Computed values

formula  space group  system  theory  result
ZrNbO₄F  P222₁, orthorhombic  -  DFT (r2SCAN)  elastic constant (C11) 272 GPa; elastic constant (C12) 61.6 GPa; elastic constant (C13) 60.3 GPa; elastic constant (C22) 379 GPa; elastic constant (C23) 132 GPa; elastic constant (C33) 252 GPa
Mg3MnTe4  P-4m2  -  r2SCAN+rVV10  energy above hull 10 meV/atom; cohesive energy 3.27 eV/atom; density 4.04 g/cm³; formation energy with spin-orbit coupling -0.894 eV/atom
YInSeS  R3m  at 300 K  r2SCAN+rVV10  median speed (heat carriers along the best direction) 1.5 km/s; median lifetime (heat carriers along the best direction) 2.1 ps
NaCr₃O₈  C2/m, monoclinic  -  r2SCAN+U  vibrational free energy (50 K) 77 meV/atom; vibrational free energy (100 K) 75 meV/atom; vibrational free energy (200 K) 66 meV/atom; vibrational free energy (298 K) 50 meV/atom; vibrational free energy (600 K) -34 meV/atom; vibrational free energy (1000 K) -198 meV/atom
Ca₃Mn₂Ge₃O₁₂ garnet  I4₁/a, tetragonal  -  r2SCAN+U  rms displacement along one axis at 298 K (Ca) 0.080 Å; rms displacement along one axis at 298 K (Mn) 0.065 Å; rms displacement along one axis at 298 K (Ge) 0.067 Å; rms displacement along one axis at 298 K (O) 0.082 Å
Al₂SeS₂  C2/m, monoclinic  at 300 K  r2SCAN+rVV10  cubic forces at classical thermal displacements percent of harmonic 17; four phonon percent of heat carrying phonons scattering 17; tunnelling percent of conductivity 4
Rb₂BaMo₂O₈  R-3m, rhombohedral  conduction electrons  HSE06 + SOC  highest power factor over relaxation time (300 K) 12 ×10¹⁰ W/(m K² s); highest power factor over relaxation time (600 K) 16 ×10¹⁰ W/(m K² s); highest power factor over relaxation time (900 K) 16 ×10¹⁰ W/(m K² s)
BaSi7P10  P1  -  DFT (r2SCAN)  refractive indices for light polarised (at θ = 36° from z and φ = 86° from x) 3.133; refractive indices for light polarised (at θ = 89° from z and φ = 177° from x) 3.150; refractive indices for light polarised (at θ = 54° from z and φ = −93° from x) 3.209
tin diselenide  Fd-3m, cubic  at 300 K  r2SCAN+rVV10  median free path (heat carriers) 65 nm; median speed (heat carriers) 1.8 km/s; median lifetime (heat carriers) 33 ps
ZnO  F-43m  electrons  r2SCAN + SOC  Seebeck coefficient at 600 K (doping 1e+18 per cm³) -371 μV/K; Seebeck coefficient at 600 K (doping 1e+19 per cm³) -186 μV/K; Seebeck coefficient at 600 K (doping 1e+20 per cm³) -62 μV/K
Zr3CN2  Immm  -  DFT (r2SCAN)  highest mode slope 2.8 cm-1/GPa; highest mode Gruneisen parameter 1.23; least Gruneisen parameter of modes from 50 cm-1 1.23; bulk modulus 251 GPa
B1 lead selenide  -  -  r2SCAN+rVV10  rms displacement along one axis at 298 K (Pb) 0.127 Å; rms displacement along one axis at 298 K (Se) 0.109 Å